We ran HSE06 on r2SCAN geometries on an O atom (bonded to 2 In, 1 Ga and 1 Zn; 3.10 Å from the defect) at an O vacancy holding one H (charge +1; as H on metal; the missing O was bonded to 2 In and 1 Ga; nearest metals Ga at 1.9 Å, In at 2.1 Å, In at 2.7 Å, In at 3.5 Å and In at 3.6 Å) in InGaZnO₄ with an amorphous structure (remark: such values missed their lab check; a learned potential made the glass) and found that its ¹⁷O QCC (C_Q) is 2.26 MHz.
When an O atom (bonded to 2 In and 2 Zn at 1.92 to 2.18 Å) (the higher in coupling of 2 such) in amorphous oxide of In and Zn in the atomic ratio 1:3 (non-defective cell, melt-quench realization 1) is calculated with LAK on r2SCAN geometries (remark: such values missed their lab check; a learned potential made the glass), the ¹⁷O QCC (C_Q) is 1.57 MHz.
We ran r2SCAN with semicore states on an O atom (bonded to 3 Ga at 1.86 to 2.05 Å) in a-InGaZnO (In:Ga:Zn = 1:3:2) (non-defective cell, melt-quench realization 5) (remark: such values missed their lab check; a learned potential made the glass; the sign means little, as η is near 1) and found that its ¹⁷O QCC (C_Q) is 4.58 MHz.
We ran LAK on r2SCAN geometries on an O atom (bonded to 3 In at 2.02 to 2.18 Å) in a-InGaZnO (In:Ga:Zn = 10:1:1) (non-defective cell, melt-quench realization 3) (remark: such values missed their lab check; a learned potential made the glass) and found that its ¹⁷O QCC (C_Q) is 5.00 MHz.
When an O atom (bonded to 2 In, 1 Ga and 1 Zn at 2.02 to 2.40 Å) in a-InGaZnO (In:Ga:Zn = 5:1:3) (non-defective cell, melt-quench realization 4) is calculated with r2SCAN (remark: such values missed their lab check; a learned potential made the glass), the ¹⁷O QCC (C_Q) is 4.65 MHz and the asymmetry η_Q of the quadrupole coupling tensor is 0.42.
We ran LAK on r2SCAN geometries on an O atom (bonded to 3 In and 1 Zn; 3.25 Å from the defect) at interstitial H (charge -1; as a hydroxyl; nearest metals Ga at 2.3 Å, Zn at 2.5 Å, In at 2.7 Å, In at 2.8 Å and Zn at 2.8 Å) in a-InGaZnO (In:Ga:Zn = 2:1:1) (remark: such values missed their lab check; a learned potential made the glass; it may ionize in a larger cell; metals trap two of the electrons, and in HSE06 such forms are almost never as stable as charge +1; includes a lasting rearrangement of the glass) and found that its ¹⁷O QCC (C_Q) is 3.17 MHz.
We ran LAK on r2SCAN geometries on an O atom (bonded to 1 In and 2 Zn; to 1 In and 3 Zn without the defect; 2.77 Å from the defect) at an O vacancy (charge +2; the missing O was bonded to 3 In and 1 Zn; nearest metals Zn at 2.1 Å, In at 2.4 Å, In at 2.6 Å, In at 2.7 Å and Zn at 2.8 Å) in amorphous oxide of In and Zn in the atomic ratio 1:1 (remark: such values missed their lab check; a learned potential made the glass) and found that its ¹⁷O QCC (C_Q) is 3.12 MHz.
When an O atom (bonded to 1 In and 3 Zn; 2.52 Å from the defect) at an O vacancy holding two H (charge 0; as two H on metals; the missing O was bonded to 3 In; nearest metals In at 2.0 Å, In at 2.3 Å, In at 2.8 Å, Zn at 3.5 Å and Zn at 3.6 Å) in amorphous oxide of In and Zn in the atomic ratio 1:5 is calculated with LAK on r2SCAN geometries (remark: such values missed their lab check; a learned potential made the glass), the ¹⁷O QCC (C_Q) is -2.15 MHz.
When an O atom (bonded to 1 In and 3 Zn; 3.19 Å from the defect) at an O vacancy holding one H (charge +1; as H on metal; the missing O was bonded to 2 In and 2 Zn; nearest metals Zn at 1.9 Å, In at 2.1 Å, In at 2.3 Å, Zn at 2.9 Å and Zn at 3.5 Å) in amorphous oxide of In and Zn in the atomic ratio 1:2 is calculated with r2SCAN (remark: such values missed their lab check; a learned potential made the glass), the ¹⁷O QCC (C_Q) is 2.08 MHz and the asymmetry η_Q of the quadrupole coupling tensor is 0.36.
When an O atom (bonded to 1 In, 1 Ga and 2 Zn; 2.85 Å from the defect) at an O vacancy holding one H (charge -1; as H on metal; the missing O was bonded to 1 Ga and 2 Zn; nearest metals Ga at 1.8 Å, Zn at 2.0 Å, Zn at 2.6 Å, Zn at 3.2 Å and Zn at 3.7 Å) in a-InGaZnO (In:Ga:Zn = 1:1:2) is calculated with r2SCAN (remark: such values missed their lab check; a learned potential made the glass; it may ionize in a larger cell; metals trap two of the electrons, and in HSE06 such forms are almost never as stable as charge +1; includes a lasting rearrangement of the glass), the ¹⁷O QCC (C_Q) is -3.11 MHz and the asymmetry η_Q of the quadrupole coupling tensor is 0.21.
We ran LAK on r2SCAN geometries on an O atom (bonded to 1 Ga and 3 Zn; 2.97 Å from the defect) at an O vacancy holding one H (charge +1; as H on metal; the missing O was bonded to 1 Ga and 3 Zn; nearest metals Zn at 1.7 Å, Zn at 1.8 Å, Zn at 2.6 Å, Ga at 3.2 Å and Ga at 3.2 Å) in amorphous oxide of Ga and Zn in the atomic ratio 1:1 (remark: such values missed their lab check; a learned potential made the glass; includes a lasting rearrangement of the glass) and found that its ¹⁷O QCC (C_Q) is 1.65 MHz.
We ran r2SCAN on an O atom (bonded to 4 In; 3.40 Å from the defect) at interstitial H (charge +1; as a hydroxyl; nearest metals Ga at 2.5 Å, In at 2.5 Å, In at 2.5 Å, Zn at 2.7 Å and In at 3.3 Å) in a-InGaZnO (In:Ga:Zn = 4:1:1) (remark: such values missed their lab check; a learned potential made the glass; the sign means little, as η is near 1) and found that its ¹⁷O QCC (C_Q) is -2.28 MHz and its asymmetry η_Q of the quadrupole coupling tensor is 0.95.
When an O atom (bonded to 3 In and 1 Ga; 3.94 Å from the defect) at interstitial H (charge +1; as a hydroxyl; nearest metals Zn at 2.2 Å, Zn at 2.5 Å, In at 2.6 Å, In at 2.7 Å and Ga at 2.9 Å) in a-InGaZnO (In:Ga:Zn = 5:1:6) is calculated with LAK on r2SCAN geometries (remark: such values missed their lab check; a learned potential made the glass), the ¹⁷O QCC (C_Q) is 1.79 MHz.
We ran HSE06 on r2SCAN geometries on an O atom (bonded to 2 In and 1 Ga; 2.79 Å from the defect) at an O vacancy holding one H (charge -1; as H on metal; the missing O was bonded to 4 In; nearest metals In at 2.0 Å, In at 2.1 Å, In at 2.2 Å, In at 2.8 Å and Ga at 3.3 Å) in amorphous oxide of In and Ga in the atomic ratio 1:2 (remark: such values missed their lab check; a learned potential made the glass; metals trap two of the electrons, and in HSE06 such forms are almost never as stable as charge +1) and found that its ¹⁷O QCC (C_Q) is 4.95 MHz.
When an O atom (bonded to 2 Ga; to 3 Ga without the defect; 3.30 Å from the defect) at interstitial H (charge -1; as a hydroxyl; nearest metals Ga at 2.2 Å, Ga at 2.7 Å, Ga at 3.0 Å, Ga at 3.2 Å and Ga at 3.3 Å) in amorphous Ga2O3 is calculated with LAK on r2SCAN geometries (remark: such values missed their lab check; a learned potential made the glass; metals trap two of the electrons, and in HSE06 such forms are almost never as stable as charge +1; includes a lasting rearrangement of the glass), the ¹⁷O QCC (C_Q) is 6.10 MHz.
When an O atom (bonded to 2 In, 1 Ga and 1 Zn at 1.88 to 2.23 Å) in a-InGaZnO (In:Ga:Zn = 2:1:2) (non-defective cell, melt-quench realization 1) is calculated with r2SCAN (remark: such values missed their lab check; a learned potential made the glass; the sign means little, as η is near 1), the ¹⁷O QCC (C_Q) is 2.96 MHz and the asymmetry η_Q of the quadrupole coupling tensor is 0.99.
When an O atom (bonded to 2 In and 2 Zn; 3.64 Å from the defect) at an O vacancy (charge 0; the missing O was bonded to 4 In; nearest metals In at 1.7 Å, In at 2.1 Å, In at 2.2 Å, In at 2.4 Å and Ga at 3.4 Å) in a-InGaZnO (In:Ga:Zn = 3:1:2) is calculated with LAK on r2SCAN geometries (remark: such values missed their lab check; a learned potential made the glass; includes a lasting rearrangement of the glass), the ¹⁷O QCC (C_Q) is 2.10 MHz.
When an O atom (bonded to 3 In and 1 Zn; 3.82 Å from the defect) at interstitial H (charge +1; as a hydroxyl; nearest metals Zn at 2.5 Å, Zn at 2.5 Å, In at 2.6 Å, Zn at 2.7 Å and In at 2.7 Å) in a-InGaZnO (In:Ga:Zn = 1:1:4) is calculated with LAK on r2SCAN geometries (remark: such values missed their lab check; a learned potential made the glass; includes a lasting rearrangement of the glass), the ¹⁷O QCC (C_Q) is 2.35 MHz.
When an O atom (bonded to 1 Ga and 3 Zn; 3.99 Å from the defect) at interstitial H (charge -1; as H on metal; nearest metals Zn at 1.6 Å, Zn at 1.7 Å, Zn at 2.9 Å, Ga at 3.0 Å and Zn at 3.2 Å) in amorphous oxide of Ga and Zn in the atomic ratio 1:2 is calculated with r2SCAN (remark: such values missed their lab check; a learned potential made the glass; usually not the lowest form at this charge), the ¹⁷O QCC (C_Q) is 3.14 MHz and the asymmetry η_Q of the quadrupole coupling tensor is 0.51.